compound; symmetry; measured; theory; result
Fr3Ra2SbBr4; R-3m; -; HSE06; computed smallest direct gap 2.22 eV
Na3SeS2; P-62m; -; HSE06; "computed smallest direct gap 2.25 eV; calculated density 2.45 g/cc; ΔE vs. competing phases 12 meV atom⁻¹"
CuO; I4/mmm; CuO (tenorite, C2/c): density 6.4 g/cm³; HSE06; "computed smallest direct gap 3.47 eV; calculated density 6.10 g/cc"
Pb(OH)Cl; P63mc; -; HSE06; computed smallest direct gap 4.50 eV